Computed values

wurtzite cadmium telluride (P6_3mc) / MS2 / elastic constant C33: 70.27 GPa / elastic constant C44: 11.55 GPa / Poisson's ratio (Hill average): 0.348 / longitudinal speed of sound in a polycrystal: 3.183 km/s / transverse speed of sound in a polycrystal: 1.539 km/s / elastic Debye temperature: 158.6 K [lab value: CdTe (phase not stated): Debye temperature 158 K (bulk value); CdTe (zincblende, F-43m): Poisson's ratio 0.41, longitudinal speed of sound 3.4 km/s (300 K), transverse speed of sound 1.7 km/s (300 K)]
cubic Li2PtSb (F-43m) / DFT-r2SCAN / volume: 15.7 Å³ per atom
trigonal TaSiC2 (P3m1), P3m1 ordered phase, 12% dissimilar pairs / PET-OMAD-S (machine-learned potential) / energy relative to the P3m1 order with 25% unlike pairs: -55.10 meV/atom
tetragonal SrFeNO2 (P4/mmm), (001) in-plane biaxial strain of -2% / DFT-PBE / density of states within about 0.2 eV of the Fermi level: 0.449 states/eV per atom / spin polarisation near the Fermi level: 2.09 % / largest spin moment on one atom: 2.104 μB / energy relative to the unstrained cell: 8.488 meV/atom / mean in-plane stress, positive in tension: -5.832 GPa
cubic NaAs (F-43m) / PET-OMat-S (machine-learned potential) (remark: doubtful: the cell is unstable against strain in DFT) / shear modulus (Hill average): 2.45 GPa / Young's modulus (Hill average): 6.82 GPa / Poisson's ratio (Hill average): 0.390 / longitudinal speed of sound in a polycrystal: 2.568 km/s / transverse speed of sound in a polycrystal: 1.092 km/s / elastic Debye temperature: 107.9 K
cubic CuCdSb (F-43m) / PET-OMat-S (machine-learned potential) / lowest optical phonon at the zone centre (negative if imaginary): 98.06 cm⁻¹
trigonal TiCrAlC (P-3m1), P3m1 ordered phase, 17% dissimilar pairs / DFT (LDA) (remark: doubtful: it includes the strain energy of another functional's geometry) / energy of formation: -0.48 eV per atom
monoclinic WCrO6 (Pm) / PBE+D3(BJ) / volume: 15.0 Å³ per atom